1. splitting of Si(CH3)(OH)* into co-products SiCH3* and OH* on the (0001) face of ruthenium: r2SCAN+rVV10//rev-vdW-DF2 (remark: not checked against measurements) energy change of the surface reaction, each species adsorbed on its own 0.16 eV
2. the reaction CO* → C* + O* on Mo(110) precovered with 8.9 C per nm², 1.12 nm² cell: r2SCAN+rVV10//rev-vdW-DF2 (remark: not checked against measurements; the surface itself rearranges; the layer rearranges into a higher form than its reference, and a lower one may exist; the layer has a lower arrangement that the search missed; may include a further rebuilding of the surface) energy change of the surface reaction, each species adsorbed on its own -1.78 eV